At the r2SCAN level, MgGa2SiSb4 (I-42m) (remark: doubtful) shows an average high-frequency dielectric constant of 13.60, an average lattice thermal conductivity at 300 K of 18.75 W/mK, a lattice thermal conductivity perpendicular to the c axis at 300 K of 18.34 W/mK, an average κL at 300 K (isotopically pure) of 19.02 W/mK and an orientationally averaged refractive index in the long-wavelength limit of 3.687.
According to HSE06, LiSmS2 (R-3m) (+3.38% [0001]/[11-20] shear strain) has a largest on-site spin moment of 4.945 μ_B.
At the rigid-ion Morse (force field) level, wurtzite ZnO (P6_3mc) (biaxial ε∥ = -2.4%, (10-10) plane) shows a lowest ω_opt(Γ) (< 0 if imaginary) of 110.3 1/cm.
At the r²SCAN+D3(BJ) level, HfSn4S3Se7 (P3m1) shows a volume of 25.1 A^3/atom.